[PBEsol] Heusler AlCo2Nb, substitutional In on the Nb site, 1 out of 8: substitution energy = 0.93 eV
[PBEsol] intermetallic BaAuZnIn [R3m, no. 160], substitutional Hg on the In site, 1 out of 8: substitution energy = -0.04 eV
[PBEsol] TiMoSe4, As substituting for Se (next to 1 Mo and 2 Ti) in a sheet, 4.17% As: density of states within about 0.4 eV of the Fermi level = 0.600 states/eV per atom
[PBEsol] β-diniobium carbide, (11-20) face, 10.8 Å slab: work function = 3.36 eV
[r²SCAN] beta-germanium nitride [P6_3/m, no. 176], (10-10) face, 13.9 Å slab: electron affinity = 5.62 eV
[HSE06] intermetallic HfV2Ag2 [Cmcm, no. 63] (remark: doubtful: the cell and its end members may not have kept one structure): energy of mixing from V3Ag2 and Hf3Ag2 in the I4/mmm structure = 12.23 meV/atom
[r²SCAN+rVV10] cubic antiperovskite Ca3GeO [Pm-3m, no. 221], substitutional Cl on the Ge site, 1 out of 8 (remark: doubtful: the k-mesh, or the interpolation on it, may be too coarse): substitution energy = 1.04 eV
[PBEsol] intermetallic CoAuCu4Sn6 [P-3m1, no. 164], (10-10) face, 3.5 Å slab (remark: doubtful): largest spin moment on one atom = 0.797 μB
[PBEsol] In5NAs3Sb [Cm]: lattice constant a = 7.293 Å, lattice constant b = 4.192 Å, lattice constant c = 17.61 Å, density = 5.823 g/cm³, mean distance to the nearest neighbour = 2.510 Å, mean distance from As to its 4 nearest neighbours = 2.610 Å
[r²SCAN+SOC] intermetallic ZrRhGa [P-62m, no. 189], (10-10) face, 6.2 Å slab: work function = 3.87 eV
[r²SCAN] intermetallic BaPdCuGa [R3m, no. 160], (11-20) face, 4.4 Å slab: density of states within about 0.2 eV of the Fermi level = 0.282 states/eV per atom
[r²SCAN+D3(BJ)] ordered HfS1.75Se0.25 [Cm, no. 8]: mean spacing of the layers = 5.936 Å
[PBEsol] zirconium carbosulfide MAX phase, (11-20) face, 5.1 Å slab: density of states within about 0.2 eV of the Fermi level = 0.501 states/eV per atom
[r²SCAN+D3(BJ)-ATM] Sn4S3SeTe4 [P3m1], V substituting for Sn (site 1 of 4), 1 in 12: density of states within about 0.4 eV of the Fermi level = 0.307 states/eV per atom
[HSE12s+SOC] Al2GaP2Sb [Cm, no. 8], (010) face, 4.0 Å slab: ionization energy = 6.05 eV
[PBEsol] K2Pb2Ge2O7 [P-3], (10-10) surface, 15.0 Å film: calculated band gap = 2.52 eV
[HSE06] In6S2Se3Te, 2D form (remark: doubtful): ionization energy = 6.31 eV
[GFN1-xTB (tight binding)] AsB3N2 [P3m1, no. 156], neutral antisite B on the As sublattice (site 1 of 2), calculated in a cell of 48 atoms: density of states within about 0.4 eV of the Fermi level = 0.045 states/eV per atom
[r²SCAN] intermetallic CaMg11Pd [C2/m, no. 12], neutral Ca vacancy, calculated in a cell of 52 atoms: density of states within about 0.4 eV of the Fermi level = 0.447 states/eV per atom
[r²SCAN] Pb3SeTe2 [Immm, no. 71], (001) face, 13.4 Å slab: calculated band gap = 0.70 eV
[LDA] Ga2AlAs2Sb [P3m1], Te substituting for As (site 1 of 4), 1 in 12 (remark: doubtful: it includes the strain energy of another functional's geometry): substitution energy = 0.57 eV
[HSE06] V3Cu [Cmmm], (100) surface, 9.2 Å film (remark: doubtful: it includes the strain energy of another functional's geometry): surface energy = 2.52 J/m2
[PBEsol+DMFT] intermetallic Ti2Mn3PdCd2 [Fmmm, no. 69]: largest lasting moment of a d shell in the paramagnet = 2.210 μB, largest instantaneous moment of a d shell = 2.824 μB
[HSE06] As3In8P4Sb [P3m1, no. 156]: calculated gap between filled and empty levels = 0.016 eV, calculated widest gap near the Fermi level = 0.235 eV